DFT results

Formula	Symmetry	System	Method	Remark	⁶⁹Ga isotropic hyperfine coupling [MHz]	Anisotropic part (A∥ − a_iso)/2 of the ⁶⁹Ga hyperfine interaction [MHz]
wurtzite GaN	P63mc	interstitial H, charge 0, spin 1/2, about C3v symmetry, nucleus: Ga with 4 N at 1.95 to 1.98 Å and 1 H at 2.05 Å, 2.05 Å from the atom with the most spin, mean of 3 alike	r²SCAN on HSE06 geometries	this charge is never the stable one; the isotropic part lacks core polarization; in a test radical the isotropic part was over 25% off the all-electron value	-82.9	3.31